tungsten zinc oxide (WZnO2) (R-3m) was studied in GGA-PBEsol, where its ΔHf equals -1.25 eV per atom. Cs2MnBr4 (I4/mmm) was studied in r²SCAN (remark: not the ground state), where its ΔHf equals -1.84 eV per atom. SbS2 (C2/m) was studied in LAK (remark: doubtful: it includes the strain energy of another functional's geometry), where its ΔHf equals -0.26 eV per atom. HfTaZr (I4mm) was studied in vdW-DF3-opt2 (remark: doubtful: it includes the strain energy of another functional's geometry), where its ΔHf equals 0.14 eV per atom. Within HSE, Nb6WPd intermetallic (I4/mmm) is found to have a ΔHf of -0.08 eV per atom. Within WC, high-pressure orthorhombic FeP4 (remark: doubtful: it includes the strain energy of another functional's geometry) is found to have a ΔHf of -0.47 eV per atom. LaAu2Cu2 intermetallic (I4/mmm) was studied in HSE, where its ΔHf equals -0.40 eV per atom. Within PET-OMat-S (machine-learned potential), ordered Hf0.25Zr0.75P (P3m1) is found to have a ΔHf of -1.39 eV per atom. BaAu4Sn intermetallic (F-43m) was studied in HSE (remark: doubtful: it includes the strain energy of another functional's geometry), where its ΔHf equals -0.36 eV per atom. FeNbF6 (Fm-3m) (spins ferromagnetic) was studied in r²SCAN (remark: doubtful: it includes the strain energy of another functional's geometry), where its ΔHf equals -2.91 eV per atom. Within BEEF-vdW, RuCo2Ir2ZnGa2 (P4mm) is found to have a ΔHf of -0.11 eV per atom. Within r²SCAN, RuRhAl4 intermetallic (Cmmm) is found to have a ΔHf of -0.77 eV per atom. Within N12, PbGe3Te4 (R-3m) is found to have a ΔHf of -0.10 eV per atom. calcium zirconium lead oxide (CaZrPb2O6) (F-43m) was studied in BEEF-vdW (remark: doubtful: it includes the strain energy of another functional's geometry), where its ΔHf equals -2.03 eV per atom. Mg4PdAu2 intermetallic (R-3m) was studied in HSE, where its ΔHf equals -0.63 eV per atom. Within SOGGA, CuIrCoSn (F-43m) is found to have a ΔHf of -0.01 eV per atom. zirconium vanadium germanide (Zr4VGe3) (I4/mcm) was studied in GGA-PBEsol, where its ΔHf equals -0.79 eV per atom. B7N5P2 (I-4m2) was studied in GGA-PBEsol, where its ΔHf equals -0.70 eV per atom. Within PET-OMat-S (machine-learned potential), Hf2CoAl4 intermetallic (Cm) is found to have a ΔHf of -0.28 eV per atom. rock-salt HgSe (Fm-3m) was studied in r²SCAN, where its ΔHf equals -0.10 eV per atom. Measurements on HgSe (F-43m) find a formation enthalpy of -43.3 kJ/mol. NbWNi2Rh2 intermetallic (Imm2) was studied in r²SCAN, where its ΔHf equals -0.06 eV per atom. PdAuAg2 (P-3m1) was studied in r²SCAN, where its ΔHf equals 0.22 eV per atom. Within HSE, ordered In0.5Al0.5BP2 (I-42m) is found to have a ΔHf of -0.15 eV per atom. Au6In2Bi (C2/m) was studied in r²SCAN, where its ΔHf equals -0.05 eV per atom. Within PET-OMat-S (machine-learned potential), Co2Sn3 intermetallic (C2/m) is found to have a ΔHf of 0.06 eV per atom. Within PET-OMat-S (machine-learned potential), strontium tin telluride (SrSn2Te3) (P-3m1) is found to have a ΔHf of -0.75 eV per atom. Within WC, TaNi2 intermetallic (Cmmm) (remark: doubtful: it includes the strain energy of another functional's geometry) is found to have a ΔHf of -0.17 eV per atom. zirconium palladium phosphide (Zr3Pd4P4) (I-42m) was studied in GGA-PBEsol, where its ΔHf equals -0.88 eV per atom. RhCo2Ir2Al5 intermetallic (P4/mmm) was studied in optB88-vdW, where its ΔHf equals -0.85 eV per atom. MnBGe (P21/m) was studied in RPA@r2SCAN, where its ΔHf equals -0.08 eV per atom. Within GGA-PBEsol, Ba5Ga5Si (P-6m2) is found to have a ΔHf of -0.44 eV per atom. Hg2BeSeTe2 (Imm2) was studied in SevenNet-0+D3(BJ) (machine-learned potential) (remark: doubtful: it relaxed to a cell whose proportions differ from the given one's by over 8%), where its ΔHf equals -0.21 eV per atom.